Q: What does a photovoltaic cell's simulation (drift-diffusion, with HSE06's gap and AMSET on r²SCAN's bands) give for Zn2InPTe2 (Imm2, orthorhombic) (light: sun, lifetime: 1, gap: HSE06, bands: semilocal)?
A: The solar-to-electric conversion efficiency is 19.0 %, the open-circuit voltage under solar illumination is 0.99 V, the short-circuit current density Jsc normalized to solar irradiance is 234 mA/W and the FF under sunlight is 82 %.

Task: estimate the a photovoltaic cell's simulation (drift-diffusion, with HSE06's gap and AMSET on r²SCAN's bands) result for Rb7K2Pt2C4I5 (P21/m, monoclinic).
Answer: solar-to-electric conversion efficiency 14.8 %, FF under sunlight 76 %, short-circuit current density Jsc normalized to solar irradiance 287 mA/W and open-circuit voltage under solar illumination 0.68 V